[r2SCAN meta-GGA] ScPb2SbO6 (P4/mmm), +3.6% biaxial strain in the (100) plane, other dimensions held: mean distance to the nearest neighbour = 2.191 Å, shortest distance from Sc to its first shell of neighbours = 2.110 Å, longest distance from Sc to its first shell of neighbours = 2.156 Å
[r2SCAN meta-GGA] CdSSe₄Zn₄ (Imm2, No. 44), shear strain of +3.6% between the [001] and [100] directions: mean distance to the nearest neighbour = 2.422 Å, shortest distance from Zn to its first shell of neighbours = 2.332 Å, longest distance from Zn to its first shell of neighbours = 2.476 Å
[PBE+D3(BJ)] In₄SSeTe₂ (P3m1, No. 156): mean distance to the nearest neighbour = 2.714 Å, lattice constant a = 4.134 Å, lattice constant c = 16.89 Å, mean distance from the In site to its 4 nearest neighbours = 2.740 Å
[DFT (PBEsol)] GeMn₂O₂, atomically thin sheet: mean distance to the nearest neighbour = 1.889 Å, height between the outermost atoms = 4.306 Å, lattice constant a = 3.402 Å, mean distance from the Mn site to its 2 nearest neighbours = 1.759 Å
[DFT (PBEsol)] Re₂S₆W, atomically thin sheet: mean distance to the nearest neighbour = 2.392 Å, height between the outermost atoms = 3.215 Å, lattice constant a = 5.334 Å, mean distance from the Re site to its 6 nearest neighbours = 2.390 Å
[DFT (PBE)] BaHf₂S₆Sr (P6̄m2, No. 187), constrained to the BaSrTi₂S₆ lattice: mean distance to the nearest neighbour = 2.676 Å, mean distance from the Hf site to its 6 nearest neighbours = 2.506 Å
[DFT (PBE)] HfWN (Cm), +1.12% shear strain between [100] and [001]: mean distance to the nearest neighbour = 2.131 Å, shortest distance from W to its first shell of neighbours = 2.095 Å, longest distance from W to its first shell of neighbours = 2.205 Å
[DFT (PBEsol)] InGaNSb (R3m), -2.4% uniaxial strain along [0001], other dimensions held: mean distance to the nearest neighbour = 2.168 Å, shortest distance from Sb to its first shell of neighbours = 2.543 Å, longest distance from Sb to its first shell of neighbours = 2.802 Å
[r2SCAN meta-GGA] CuF₂, atomically thin sheet: mean distance to the nearest neighbour = 1.912 Å, height between the outermost atoms = 1.881 Å, lattice constant a = 3.362 Å, lattice constant b = 5.214 Å, mean distance from the Cu site to its 4 nearest neighbours = 1.915 Å
[DFT (PBEsol)] AsIn, shear strain of +2.25% between the [001] and [110] directions: mean distance to the nearest neighbour = 2.630 Å, shortest distance from In to its first shell of neighbours = 2.630 Å, longest distance from In to its first shell of neighbours = 2.647 Å
[r2SCAN meta-GGA] Si₂TiW (Pmm2, No. 25), +2% biaxial strain in (001), no Poisson relaxation: mean distance to the nearest neighbour = 2.633 Å, shortest distance from Ti to its first shell of neighbours = 2.659 Å, longest distance from Ti to its first shell of neighbours = 3.128 Å
[DFT (PBEsol)] ordered Ta₀.₂₅Nb₀.₇₅Se₂ (P2/m, No. 10), +1.5% uniaxial deformation along [100], cell otherwise fixed: mean distance to the nearest neighbour = 2.550 Å, shortest distance from Nb to its first shell of neighbours = 2.549 Å, longest distance from Nb to its first shell of neighbours = 2.618 Å
[DFT (PBEsol)] Mg₂NdSm (Fm3̄m, No. 225), constrained to the Li₂SmNd lattice: mean distance to the nearest neighbour = 3.314 Å, mean distance from the Mg site to its 8 nearest neighbours = 3.314 Å
[rev-vdW-DF2] MoSe₂Te₂V (P3m1, No. 156), constrained to the WMoSe₂Te₂ lattice: mean distance to the nearest neighbour = 2.584 Å, mean distance from the V site to its 6 nearest neighbours = 2.594 Å
[r2SCAN meta-GGA] As₅In₆Sb (P3m1, No. 156), -3% uniaxial deformation along [0001], cell otherwise fixed: mean distance to the nearest neighbour = 2.620 Å, shortest distance from As to its first shell of neighbours = 2.592 Å, longest distance from As to its first shell of neighbours = 2.646 Å
[DFT (PBEsol)] Au₂S (Pn3̄m, No. 224), at 3 gigapascals (remark: doubtful): mean distance to the nearest neighbour = 2.258 Å, shortest distance from Au to its first shell of neighbours = 2.258 Å, longest distance from Au to its first shell of neighbours = 2.258 Å
[DFT (PBEsol)] CuCd (Pm-3m), on the lattice of CuZn: mean distance to the nearest neighbour = 2.514 Å, mean distance from the Cd site to its 8 nearest neighbours = 2.514 Å
[DFT (PBE)] ordered Hf₀.₇₅Zr₀.₂₅O₂ (Amm2, No. 38), +1.5% biaxial strain in (001), no Poisson relaxation: mean distance to the nearest neighbour = 2.079 Å, shortest distance from Hf to its first shell of neighbours = 2.074 Å, longest distance from Hf to its first shell of neighbours = 2.079 Å
[DFT (PBEsol)] GeO₆Si₂ (C222, No. 21), constrained to the SnSi₂O₆ lattice: mean distance to the nearest neighbour = 1.666 Å, mean distance from the Ge site to its 4 nearest neighbours = 1.776 Å
[DFT (PBEsol)] Fe₂NiRu (P4/mmm, No. 123), constrained to the RuFe₂Pt lattice: mean distance to the nearest neighbour = 2.552 Å, mean distance from the Ni site to its 14 nearest neighbours = 2.719 Å
[DFT (PBEsol)] ordered Ta₀.₂₅Nb₀.₇₅ (Pm3̄n, No. 223), constrained to the TaMo₃ lattice: mean distance to the nearest neighbour = 2.604 Å, mean distance from the Nb site to its 14 nearest neighbours = 2.940 Å
[DFT (PBE)] Ge₂O₇Ta₂ (Fd3̄m, No. 227), constrained to the Sn₂Ta₂O₇ lattice: mean distance to the nearest neighbour = 2.097 Å, mean distance from the Ge site to its 2 nearest neighbours = 2.322 Å
[DFT (PBE)] Co₅Cu (P6̄m2, No. 187), +3% biaxial strain in (0001), no Poisson relaxation: mean distance to the nearest neighbour = 2.485 Å, shortest distance from Co to its first shell of neighbours = 2.458 Å, longest distance from Co to its first shell of neighbours = 2.609 Å
[DFT (PBE)] Sr2Hf2Pb2Bi (Cc), +4.5% shear strain between [001] and [010]: mean distance to the nearest neighbour = 3.055 Å, shortest distance from Bi to its first shell of neighbours = 2.998 Å, longest distance from Bi to its first shell of neighbours = 3.428 Å
[DFT (PBEsol)] NbVNi6 (C2/m), +2% uniaxial strain along [001], other dimensions held: mean distance to the nearest neighbour = 2.495 Å, shortest distance from Nb to its first shell of neighbours = 2.550 Å, longest distance from Nb to its first shell of neighbours = 2.594 Å
[DFT (PBE)] HfGeO4 (I41/a), +2.25% uniaxial strain along [110], other dimensions held: mean distance to the nearest neighbour = 1.863 Å, shortest distance from Hf to its first shell of neighbours = 2.145 Å, longest distance from Hf to its first shell of neighbours = 2.298 Å
[DFT (PBEsol)] ordered W₀.₅Mo₀.₅Si₂ (C2/m, No. 12), +2% biaxial strain in (001), no Poisson relaxation: mean distance to the nearest neighbour = 2.619 Å, shortest distance from W to its first shell of neighbours = 2.625 Å, longest distance from W to its first shell of neighbours = 2.667 Å
[DFT (PBEsol)] Al₃As₃Mn₆Zr (P6̄m2, No. 187), +4.5% biaxial strain in (0001), no Poisson relaxation: mean distance to the nearest neighbour = 2.574 Å, shortest distance from As to its first shell of neighbours = 2.530 Å, longest distance from As to its first shell of neighbours = 2.897 Å
[r2SCAN meta-GGA] AlIn₂O₆Sc (R3, No. 146), +2.4% biaxial strain in (101̄0), no Poisson relaxation: mean distance to the nearest neighbour = 2.014 Å, shortest distance from Sc to its first shell of neighbours = 2.067 Å, longest distance from Sc to its first shell of neighbours = 2.277 Å
[DFT (PBEsol)] SrCu2As2 (I4/mmm), on the lattice of SrPd2As2: mean distance to the nearest neighbour = 2.670 Å, mean distance from the Cu site to its 4 nearest neighbours = 2.497 Å
[DFT (PBEsol)] CdPbSSe (R3m, No. 160), constrained to the CdHgSSe lattice: mean distance to the nearest neighbour = 2.504 Å, mean distance from the Pb site to its 4 nearest neighbours = 2.696 Å
[DFT (PBE)] CoMnPd₃Pt₃ (P4̄m2, No. 115), -3.6% uniaxial deformation along [001], cell otherwise fixed: mean distance to the nearest neighbour = 2.700 Å, shortest distance from Mn to its first shell of neighbours = 2.729 Å, longest distance from Mn to its first shell of neighbours = 2.755 Å